crystal, system, method, remark, shortest Mo–F bond [angstrom], maximum Mo–F bond length [angstrom], adsorbate–substrate bond distance d(Mo–O) [angstrom], height above the topmost non-hydrogen atom of the adsorbate-free surface [angstrom]
bare bixbyite In2O3(111), "Mo atom (bonded to 6 F, and to O of the surface) of intact adsorbed MoF6, coverage 0.56 per nm²", r²SCAN+rVV10, "partly dissociated, with a bond stretched by over 18%; at best metastable, as a reacted form is lower; a bond of the surface opens", 1.85, 2.18, 1.82, 1.9